Computed values

formula & symmetry & functional & remark & formation energy from the elements [eV per atom] & expt. \\
\hline
SnS$_2$ & R$\bar{3}$m & HSE06+D3(BJ) & doubtful: it includes the strain energy of another functional's geometry & -0.62 & SnS2 (hexagonal, P-3m1): formation enthalpy = -153.6 kJ/mol, or -0.5307 eV/atom (298.15 K) \\